Simulation summary

tetragonal NaInTe2 (sodium indium telluride) (space group I4/mcm), (110) facet; r2SCAN+rVV10 (remark: may be polar); specific surface energy: 0.67 J/m²
cubic Y-Ru-Ir compound Y2RuIr (space group Fm-3m), (331) facet; r²SCAN; specific surface energy: 1.83 J/m²
monoclinic Tl(OH)F2·H2O (space group Cm), (31-1) facet; r2SCAN+rVV10; specific surface energy: 0.58 J/m²
orthorhombic Rh3In5GaTe (rhodium indium gallium telluride) (space group Fmm2), (111) facet; r²SCAN; specific surface energy: 0.92 J/m²
monoclinic ScBO3 (space group C2/c), (110) facet; r²SCAN; specific surface energy: 1.00 J/m²
orthorhombic PrScS3 (praseodymium scandium sulfide) (space group Pnma), (001) facet; r²SCAN; specific surface energy: 0.81 J/m²
tetragonal Li-Tb-Ni compound LiTb4Ni (space group P4/mcc), (110) facet; r²SCAN; specific surface energy: 0.70 J/m²
tetragonal TaW4GeB2 (space group I4/mcm), (100) facet; r²SCAN; specific surface energy: 2.91 J/m²
tetragonal Sc-Pt-Zn compound ScPt6Zn (space group P4/mmm), (001) facet; r²SCAN; specific surface energy: 1.87 J/m²
monoclinic NiAl5O9 (nickel aluminum oxide) (space group Cc), (13-1) facet; r2SCAN+U (remark: may be polar); specific surface energy: 1.76 J/m²
monoclinic Zn4ScTe6 (zinc scandium telluride) (space group C2/m), (001) facet; r2SCAN+rVV10; specific surface energy: 0.30 J/m²
monoclinic Ra2Hf6N9 (radium hafnium nitride) (space group P2_1/c), (100) facet; r²SCAN; specific surface energy: 0.23 J/m²
TaNb3Pt4In3Ga (space group I222), (112) surface; r2SCAN+rVV10 (remark: may be polar); specific surface energy: 2.08 J/m²
tetragonal Ta4MnSi3 (tantalum manganese silicide) (space group I4/mcm), (213) facet; r²SCAN; specific surface energy: 2.41 J/m²
orthorhombic inverse perovskite Sr3SiO, (121) facet; r2SCAN+rVV10; specific surface energy: 0.81 J/m²
perovskite GdTiO3, (001) facet; r²SCAN; specific surface energy: 1.38 J/m²
orthorhombic RbAgZrTeSe2 (space group Cmcm), (110) facet; r2SCAN+rVV10; specific surface energy: 0.47 J/m²
orthorhombic Pb4Bi5Te5 (lead bismuth telluride) (space group Imm2), (101) facet; r2SCAN+rVV10; specific surface energy: 0.38 J/m²
Y3GeC (space group Pnma), (010) surface; GGA-PBEsol; specific surface energy: 1.18 J/m²
orthorhombic La2SnS5 (lanthanum tin sulfide) (space group Pbam), (010) facet; r2SCAN+rVV10; specific surface energy: 0.63 J/m²
tetragonal TiSbTe (space group P4/nmm), (201) facet; r²SCAN; specific surface energy: 0.10 J/m²
Sr2MnAlO5 (space group Ima2), (110) surface; r²SCAN (remark: may be polar); specific surface energy: 1.35 J/m²
monoclinic Zr4GaSi3 (zirconium gallium silicide) (space group Cm), (22-1) facet; r²SCAN; specific surface energy: 1.70 J/m²
Ti2Ir2SnTe (space group I-42d), (110) surface; r²SCAN; specific surface energy: 1.68 J/m²